Simulation summary

We ran HSE03 on Mg on the Zn site (Mg_{Zn}) (site 1 of 5) in HgZn₅S₄Se₂ in P1, No. 1 (1 out of 10) and found that its calculated largest energy gap near the Fermi level is 1.877 eV and its calculated E_LUMO − E_HOMO is 1.877 eV.